DFT results

cubic Cu (space group #225), substitutional cobalt atom | r2SCAN | relaxation volume (216-site supercell) 0.5 Å³ | distance from the defect atom to the nearest Cu atom 2.53 Å | Bader charge of the Co defect atom 0.19 e | local magnetic moment of the Co defect atom along the cell's 1.84 μB